Computed values

Task: estimate the DFT-PBEsol result for a neutral Ir vacancy in Ba2Ir2SnSi (P4mm) (24-atom cell).
Answer: density of states within about 0.4 eV of the Fermi level 0.621 states/eV per atom